{"compound": "hydroxylated α-Al₂O₃(0001) surface with 15.3 nm⁻² of bridging OH", "system": "reaction O-H* + O-Al(OH)2* → (O)2Al(OH)* + H2O (condensation; following O-H* + AlMe3 → O-AlMe2* + CH4 and then O-AlMe2* + H2O → O-AlMe(OH)* + CH4 and then O-AlMe(OH)* + H2O → O-Al(OH)2* + CH4; the grafted Al is bonded to one O and one OH of the surface), lateral cell size 1.37 nm²", "method": "transition-state theory on HSE06-D3(BJ)//r²SCAN+rVV10", "remark": "not checked against measurements; the products lie above the transition state", "log10 of the rate constant of crossing the barrier in s⁻¹ (100 °C)": 3.3, "log10 of the rate constant of crossing the barrier in s⁻¹ (200 °C)": 5.2, "log10 of the rate constant of crossing the barrier in s⁻¹ (300 °C)": 6.5, "log10 of the rate constant of crossing the barrier in s⁻¹ (400 °C)": 7.4}
{"compound": "hydroxylated (101) face of α-cristobalite (SiO₂) bearing 4.9 Q³ silanols per nm²", "system": "etch step (*O)2GeF2 + HF(g) + H2O(g) → (*O)GeF3 + *OH + H2O(g) (HF breaking the Ge-O back bond, with H2O as the proton's relay; once the site has reacted with 1 HF; Ge in place of the reacting Si atom), 1.63 nm² slab model", "method": "transition-state theory on HSE06-D3(BJ)//r²SCAN+rVV10 with a ωB97M-V cluster correction", "remark": "r2SCAN+rVV10 missed its lab check on barriers; the products lie above the transition state; the saddle may be that of another motion", "log10 of the rate constant of crossing the barrier in s⁻¹ (from the adsorbed state, 25 °C)": -2.7, "log10 of the rate constant of crossing the barrier in s⁻¹ (from the adsorbed state, 250 °C)": 4.0, "log10 of the rate constant of crossing the barrier in s⁻¹ (from the adsorbed state, 600 °C)": 7.6}
{"compound": "(0001) face of beta-Si₃N₄ carrying 6.0 NH₂ and 6.0 NH groups per square nanometer", "system": "etch step (*N)SnF3 + HF(g) → *NH + SnF4(g) (HF breaking the last Sn-N back bond; once the site has reacted with 2 HF; Sn in place of the reacting Si atom; the site also has a dative bond to *NH; the site also has a dative bond to *NH2), 1.50 nm² slab model", "method": "transition-state theory on r²SCAN+rVV10", "remark": "this method missed its lab check on barriers; the products lie above the transition state", "log10 of the rate constant of crossing the barrier in s⁻¹ (from the adsorbed state, 25 °C)": -8.4, "log10 of the rate constant of crossing the barrier in s⁻¹ (from the adsorbed state, 250 °C)": 0.7, "log10 of the rate constant of crossing the barrier in s⁻¹ (from the adsorbed state, 600 °C)": 5.5}
{"compound": "otherwise bare Si₀.₅Ge₀.₅(001)-2×1 surface, biaxially strained by −2.0% to match the in-plane lattice of Si", "system": "reaction CH2* → CH* + H* (decomposition of an adsorbed fragment; the group's H moves to a surface Si atom that is two bonds from its site) bridging the two atoms of one dimer (Si and Si), lateral cell area of 2.36 nm²", "method": "transition-state theory on RPBE//r²SCAN+rVV10", "remark": "r2SCAN+rVV10 missed its lab check on barriers; one random arrangement of the alloy", "log10 of the rate constant of crossing the barrier in s⁻¹ (400 °C)": -0.9, "log10 of the rate constant of crossing the barrier in s⁻¹ (600 °C)": 2.4, "log10 of the rate constant of crossing the barrier in s⁻¹ (800 °C)": 4.4, "log10 of the rate constant of crossing the barrier in s⁻¹ (1000 °C)": 5.8}
{"compound": "H/Si(001)-(2×1), H-covered everywhere but the reaction site", "system": "reaction GeH3CH3(g) → GeH2CH3* + H* (dissociative adsorption) at neighbouring atoms of two dimers in one row (bare Si and bare Si), lateral cell area of 2.36 nm²", "method": "transition-state theory on r²SCAN+rVV10", "remark": "this method missed its lab check on barriers", "log10 of the rate constant of crossing the barrier in s⁻¹ (from the adsorbed state, 800 °C)": 11.7, "log10 of the rate constant of crossing the barrier in s⁻¹ (from the adsorbed state, 1000 °C)": 11.7}
{"compound": "dimerized Ge(100)-(2×1), θ(H) = 1 ML, one H on every dimer atom", "system": "reaction Ge-H* + Si2Cl6 → Ge-Cl* + SiH(SiCl3)Cl2 (ligand's swap with surface hydrogen; SiCl3 = trichlorosilyl), lateral cell area of 1.28 nm²", "method": "transition-state theory on HSE06-D3(BJ)//r²SCAN+rVV10", "remark": "not checked against measurements", "log10 of the rate constant of crossing the barrier in s⁻¹ (from the adsorbed state, 300 °C)": 0.9, "log10 of the rate constant of crossing the barrier in s⁻¹ (from the adsorbed state, 400 °C)": 2.7}
{"compound": "hydroxylated In₂O₃ (bixbyite) (111), 3.4 bridging OH/nm^2", "system": "reaction O-H* + GaMe3 → O-GaMe2* + CH4 (first ligand exchange), lateral cell area of 1.78 nm²", "method": "transition-state theory on ωB97M-V//r²SCAN+rVV10", "remark": "r2SCAN+rVV10 missed its lab check on barriers; a higher saddle may lie on the way", "log10 of the rate constant of crossing the barrier in s⁻¹ (from the adsorbed state, 100 °C)": -1.6, "log10 of the rate constant of crossing the barrier in s⁻¹ (from the adsorbed state, 200 °C)": 1.5, "log10 of the rate constant of crossing the barrier in s⁻¹ (from the adsorbed state, 300 °C)": 3.5, "log10 of the rate constant of crossing the barrier in s⁻¹ (from the adsorbed state, 400 °C)": 4.9}
{"compound": "clean anatase TiO₂(101)", "system": "reaction SiH2Cl2 → SiH2Cl* + Cl* (dissociative adsorption), lateral cell size 1.16 nm²", "method": "transition-state theory on rev-vdW-DF2//r²SCAN+rVV10", "remark": "r2SCAN+rVV10 missed its lab check on barriers; other bonds change too", "log10 of the rate constant of crossing the barrier in s⁻¹ (from the adsorbed state, 400 °C)": 10.3}